Calculated properties

When Ge substituting for Pt in L12 FePt3 (Pm-3m) (1 in 24) is calculated with DFT-PBEsol (remark: not the ground state), the density of states within about 0.4 eV of the Fermi level is 1.062 states/eV per atom, the spin polarisation near the Fermi level is -46.43 %, the net spin moment of the cell is 33.38 μB and the largest spin moment on one atom is 3.259 μB.